TiPt5Ga [P4/mmm] was studied in r²SCAN, where its L* equals 84, its a* equals -2, its b* (CIELAB color) equals -4 and its metric chroma C*ab equals 4.
orthorhombic CaIn₂Se₄ [Cccm] was studied in r²SCAN + spin-orbit coupling, where its valence-band spin-splitting energy equals 0.00 meV, its linear spin-splitting coefficient for holes equals 0.00 eV Å, its conduction-band spin splitting Δc equals 0.00 meV and its conduction band spin splitting parameter αc equals 0.00 eV Å.
tetragonal Pt₇Ga₂Sn [I4/mmm] was studied in r²SCAN, where its K0 equals 202 GPa.
monoclinic RbTh₂(PO₄)₃ [C2/c] was studied in r²SCAN + spin-orbit coupling, where its r2SCAN-calculated gap including spin-orbit effects equals 5.30 eV.